First-principles data

compound & space group & case & experimental value & method & result \\
\hline
HfZrN2 & P63/mmc & - & - & r2SCAN & ρ 10.41 g/cm3; energy relative to the most stable decomposition products -34 meV/atom; cohesive energy E$_{c}$ 7.40 eV atom⁻¹; density of states at the Fermi energy 0.06 per eV per atom \\
Mg2 N2 Zn1 & I4/mmm & (101) face & - & r2SCAN & surface formation energy 0.81 J m⁻² \\
Sr3LaTiNb3O12 & R-3m & (41-50) surface & - & r2SCAN & surface formation energy 1.39 J m⁻² \\
Mo1 O3 Sm1 & Pnma & - & - & r²SCAN+U & ρ 7.63 g/cm3 \\
Al1 Zn1 & P6$_{3}$/mmc & - & - & r2SCAN & ρ 5.06 g/cm3; energy relative to the most stable decomposition products 23 meV/atom; cohesive energy E$_{c}$ 2.51 eV atom⁻¹; density of states at the Fermi energy 0.30 per eV per atom \\
Se1 Te2 & R3m & - & - & HSE06+D3 & enthalpy of formation 0.08 eV atom⁻¹ \\
InGeTe2 & P21/c & (110) surface & - & r²SCAN+rVV10 & surface formation energy 0.19 J m⁻² \\
Ta3W2 & I4/mmm & - & Ta0.6W0.4 (alloy, Im-3m): Young's modulus = 290 GPa (polycrystal, powder metallurgy, read from smoothed curve) & r²SCAN+rVV10 & modulus of rigidity 68 GPa; E-modulus 186 GPa \\
Pt1 Sb1 Sr1 & P$\bar{6}$m2 & - & - & r²SCAN+rVV10 & mean atomic volume 26.5 Å3/atom \\
LiAlP2S6 & R3 & - & - & HSE06+D3 & mean atomic volume 18.5 Å3/atom \\
Ga3 Ir1 Pt1 & P$\bar{4}$c2 & - & - & r2SCAN & enthalpy of formation -0.55 eV atom⁻¹ \\
CuAl4 & I4/mmm & - & - & r2SCAN & B$_{0}$ 105 GPa \\
ordered Cd$_{0.8}$Zn$_{0.2}$Te & R3m & - & Cd0.8Zn0.2Te (alloy, F-43m): optical gap = 1.57 eV (300 K, transmission cut-on energy, optical transmission) & HSE06 & computed band gap 1.57 eV \\
BiTiWO6 & R3 & - & - & r2SCAN & ρ 7.65 g/cm3; energy relative to the most stable decomposition products 164 meV/atom; cohesive energy E$_{c}$ 5.80 eV atom⁻¹; density of states at the Fermi energy 0.30 per eV per atom \\
ordered W$_{0.5}$Mo$_{0.5}$S$_{2}$ & P$\bar{6}$m2 & - & - & HSE06 & valence band complexity factor N$_{v}$*K* from HSE06 1.0; smallest principal hole effective mass (HSE06) 0.61 mₑ; HSE06-calculated hole mass m$_{h}$ along the highest-mass direction 0.84 mₑ; smallest HSE06-calculated vertical energy distance from the hole band to the next band near the VB edge 0.67 eV; assured N$_{v}$*K* for holes (HSE06) 1.0; assured hole density-of-states effective mass (HSE06) 0.67 mₑ \\
BiSiSe3 & R-3 & temperature: 600, bands: hse06, carriers: electrons, doping: 19 & - & strained cells' stresses (r²SCAN+rVV10) & longitudinal elastic modulus (AMSET input) 47 GPa \\
C3 In2 Te3 & P3m1 & temperature: 300 & - & HSE06+D3 & c-axis κ$_{l}$ at room temperature obtained by solving the BTE at the HSE06 level 0.58 W/(m K) \\
Er2 O4 Se1 Si1 & Pbcm & - & - & r2SCAN & enthalpy of formation -3.32 eV atom⁻¹ \\
Ge2 Nd1 Ni1 & Cmcm & (131) face, spin polarisation off & - & r2SCAN & electron work function 3.93 eV \\
Fe1 O9 Re1 Sr3 V1 & P4mm & - & - & r2SCAN & lowest Drude plasma frequency in any crystal direction 0.10 eV; largest principal plasma frequency 2.54 eV; a-axis plasma frequency 2.54 eV; plasma frequency ω$_{p}$ along b 2.54 eV; c-axis plasma frequency 0.10 eV; r.m.s. velocity on the Fermi surface 3.61 10⁵ m/s \\
Hg2Zn3Se3 & Pmm2 & - & - & r²SCAN+rVV10 & ρ 7.28 g/cm3; energy relative to the most stable decomposition products 62 meV/atom; cohesive energy E$_{c}$ 2.39 eV atom⁻¹; density of states at the Fermi energy 0.06 per eV per atom \\
Al3 Mg1 & P4/mmm & spin-orbit: if heavy & - & r2SCAN & α²F-weighted log-average phonon energy from r2SCAN, including any correction for SOC 24.4 meV; London magnetic penetration depth of the defect-free crystal (r2SCAN plus any SOC correction) 23 nm; ξ$_{0}$ (clean limit, r2SCAN + any SOC correction) 2168 nm; λ⟨ω²⟩ (r2SCAN, with any SOC correction) 321 meV² \\
Cu4 Hf1 Si2 & P4$_{2}$/mnm & - & - & Ziman's formula (on r²SCAN's electron-phonon coupling, with PBEsol's spin-orbit correction) & phonon-limited TCR at room temperature (r2SCAN, including any SOC correction) 0.376 % per K \\
NiPd3 & I4/mmm & - & - & r2SCAN & ρ 11.20 g/cm3; energy relative to the most stable decomposition products 44 meV/atom; cohesive energy E$_{c}$ 4.22 eV atom⁻¹; density of states at the Fermi energy 1.07 per eV per atom \\